Calculated properties

DyZnGa (P63/mmc)
functional: DFT (r2SCAN)
intensity reflection coefficient at 450 nm: 37 %
intensity reflection coefficient at 550 nm: 44 %
intensity reflection coefficient at 633 nm: 56 %
intensity reflection coefficient at 650 nm: 57 %

Ta2NbS6 (C2/m)
functional: r2SCAN+rVV10
intensity reflection coefficient at 450 nm: 25 %
intensity reflection coefficient at 550 nm: 47 %
intensity reflection coefficient at 633 nm: 46 %
intensity reflection coefficient at 650 nm: 47 %

Hf5TaRh4 (P4/mmm)
functional: DFT (r2SCAN)
intensity reflection coefficient at 450 nm: 38 %
intensity reflection coefficient at 550 nm: 48 %
intensity reflection coefficient at 633 nm: 59 %
intensity reflection coefficient at 650 nm: 61 %

AgGe2TeSe2 (Cmc21)
functional: r2SCAN+rVV10
intensity reflection coefficient at 450 nm: 38 %
intensity reflection coefficient at 550 nm: 31 %
intensity reflection coefficient at 633 nm: 24 %
intensity reflection coefficient at 650 nm: 23 %

Sr2PdSn3 (Cm)
functional: DFT (r2SCAN)
intensity reflection coefficient at 450 nm: 52 %
intensity reflection coefficient at 550 nm: 54 %
intensity reflection coefficient at 633 nm: 52 %
intensity reflection coefficient at 650 nm: 52 %

Sr2CuH6 (I4/mmm)
functional: DFT (r2SCAN)
intensity reflection coefficient at 450 nm: 11 %
intensity reflection coefficient at 550 nm: 11 %
intensity reflection coefficient at 633 nm: 46 %
intensity reflection coefficient at 650 nm: 51 %

RhCu5Al6 (Cmmm)
functional: DFT (r2SCAN)
intensity reflection coefficient at 450 nm: 63 %
intensity reflection coefficient at 550 nm: 63 %
intensity reflection coefficient at 633 nm: 62 %
intensity reflection coefficient at 650 nm: 61 %

ZrTi3Mo2 (P4/mmm)
functional: DFT (r2SCAN)
intensity reflection coefficient at 450 nm: 54 %
intensity reflection coefficient at 550 nm: 57 %
intensity reflection coefficient at 633 nm: 58 %
intensity reflection coefficient at 650 nm: 59 %